Calculated properties

## YGa4BN6 (P3m1)
HSE06@PBE results
calculated band gap: 2.81 eV

## ordered In₀.₂₅Ga₀.₇₅Sb (Amm2, no. 38), P = 1 GPa
r2SCAN+rVV10 results
remark: doubtful: the gap is so narrow that the bands may be crossed or inverted
calculated band gap: 0.07 eV
experimental value: In0.25Ga0.75Sb (alloy, F-43m) at ambient pressure: band gap 0.5 eV (polycrystal, 300 K, electrical and optical)

## ScGaAlN3 (I4mm), -3% biaxial strain in the (001) plane, other dimensions held
revPBE results
calculated band gap: 0.81 eV

## beta-trisilicon tetranitride, P = 3 GPa
HSE06@PBE results
calculated band gap: 5.83 eV
experimental value: Si3N4 (amorphous) at ambient pressure: band gap 5.0 eV (approximate value)

## InGa3N3As (Cm)
DFT-PBEsol results
calculated band gap: 0.00 eV

## ordered In₀.₅Al₀.₅N (P3m1, no. 156), -0.75% strain applied along the [0001] axis
GW (G0W0 from PBE) results
calculated band gap: 1.79 eV
experimental value: In0.5Al0.5N (alloy, wurtzite, P63mc): optical gap 2.56 eV (film, sputtered on sapphire, degenerate n-type 10^20-10^21 cm-3, Burstein-Moss shifted)

## MgSn2O3, sheet, +4% uniaxial strain along a shortest lattice vector, other dimensions held
HSE06@PBE results
calculated band gap: 3.23 eV

## PtSn₂S₆, ultrathin sheet
DFT (LDA) results
calculated band gap: 1.36 eV